First-principles data

Compound; Space group; Case; Theory; Work function [eV]; experiment
Sc2Au2Sn; P4/mbm; (101) surface; DFT (r2SCAN); 3.60; -
intermetallic ScFeCo2; R-3m; (11-26) surface plane; DFT (r2SCAN); 3.96; -
intermetallic MnPd2; Pnma; (013) surface plane; DFT (r2SCAN); 4.63; -
hcp Hf; P63/mmc; (11-20) surface; DFT (r2SCAN); 3.11; Hf (P63/mmc): work function = 3.53 eV (thermionic)